DFT results

hexagonal Ca3As2P (P-62m), uniaxial strain ε = -1.5% along [0001] by SevenNet-0 (machine-learned potential) => energy relative to the unstrained cell 1.028 meV/atom, uniaxial stress, positive in tension -0.844 GPa
cubic VMnAl2 (F-43m), uniaxial strain ε = -3% along [110] by PET-OMat-S (machine-learned potential) => energy relative to the unstrained cell 4.981 meV/atom, uniaxial stress, positive in tension -3.891 GPa
tetragonal ordered Ga0.5Al0.5N (I-42d), (001) in-plane biaxial strain of -2.25% by DFT-r2SCAN => energy relative to the unstrained cell 10.75 meV/atom, mean in-plane stress, positive in tension -7.050 GPa
AlB2N3 (Cm), -3% uniaxial strain along [100], other dimensions held by vdW-DF-cx => energy relative to the unstrained cell 6.115 meV/atom, uniaxial stress, positive in tension -7.723 GPa
trigonal InGa2TeSe2 (P3m1), +3.6% (0001) biaxial strain, out-of-plane dimension fixed by rVV10 => energy relative to the unstrained cell 19.25 meV/atom, mean in-plane stress, positive in tension 2.699 GPa
trigonal silicon phosphide (P-3m1), (0001) in-plane biaxial strain of -2% by r2SCAN+rVV10 => energy relative to the unstrained cell 11.44 meV/atom, mean in-plane stress, positive in tension -4.457 GPa
tetragonal LiAgGa2S4 (I-42m), (001) in-plane biaxial strain of -1.2% by DFT-r2SCAN => energy relative to the unstrained cell 1.701 meV/atom, mean in-plane stress, positive in tension -1.128 GPa
rhombohedral Ra2LaSbO6 (R-3), uniaxial strain ε = -1.5% along [11-20] by DFT-r2SCAN (remark: doubtful: the reference from which the result counts may be unsound) => energy relative to the unstrained cell 1.298 meV/atom
chalcopyrite CuBS2, (100) in-plane biaxial strain of +2.25% by PET-OMAD-S (machine-learned potential) => energy relative to the unstrained cell 7.476 meV/atom, mean in-plane stress, positive in tension 3.845 GPa
tetragonal potassium niobium oxide (P4mm), uniaxial strain ε = +2% along [001] by SevenNet-l3i5 (machine-learned potential) => energy relative to the unstrained cell 1.144 meV/atom, uniaxial stress, positive in tension 1.218 GPa
TaNO (I41md), +0.75% biaxial strain in the (001) plane by BEEF-vdW => energy relative to the unstrained cell 1.711 meV/atom, mean in-plane stress, positive in tension 2.807 GPa
In3AlAs2Sb2 (Pmm2), +3% uniaxial strain along [010] by DFT-r2SCAN => energy relative to the unstrained cell 6.041 meV/atom, uniaxial stress, positive in tension 2.111 GPa